Computed values

Ti2VMo2 (R-3m), (0001) surface by DFT (r2SCAN) => electron work function 3.59 eV
SrZnBi2 (I4/mmm, #139) by r2SCAN+rVV10 => atomic volume 29.3 Å^3/atom
La3ZnO (Imma, #74) by Meep, on r2SCAN+rVV10 => polarization extinction ratio (PER) of the wire grid at 193 nm 8.9 dB, transmission of the wire grid at 193 nm 21 %
L21 Cu2ZrIn by r2SCAN, from the optical spectrum => plasma frequency of the Drude term 5.22 eV
Li2SrNb2O7 (Cmcm, #63) by DFT (r2SCAN) => computed VBM–CBM gap 2.24 eV
K2Ni3Se4 (Fddd, #70), temperature: 600, bands: hse06, doping: 19 by r2SCAN's bands fitted to HSE06's (with spin-orbit coupling) => band gap (+) or band overlap (−) of the band structure used, in HSE06 with SOC 1.64 eV
Hf2Ta2C3 (R-3m, #166), spin-orbit: if heavy by Ziman's formula (on r2SCAN's electron-phonon coupling, with PBEsol's spin-orbit correction) => d ln ρe-ph/dT at room temperature (r2SCAN, SOC-corrected where applicable) 0.474 % per K
HfTe (P-6m2, #187) by DFT (r2SCAN) => net magnetization 0.00 μB per atom
NaMg4Sn2(1 0 0) slab (P4_2/mnm, #136) by DFT (r2SCAN) => specific surface energy 0.55 J m⁻²
cubic perovskite RbPaO3(2 1 0) slab by DFT (r2SCAN) => specific surface energy 1.12 J m⁻²
SrY2O2 (I4/mmm, #139) by r2SCAN+rVV10, for the best-conducting or the mean polarisation => lowest plasmon energy for the most conductive or the average polarisation 2.83 eV
Mn5O8 (C2/m, #12) by HSE06, on the structure from r2SCAN => electronic dielectric constant 6.09